Simulation summary

| compound | functional | E_form [eV/atom] |
|---|---|---|
| elpasolite Cs2NaScCl6 | r²SCAN+rVV10 | -2.5 |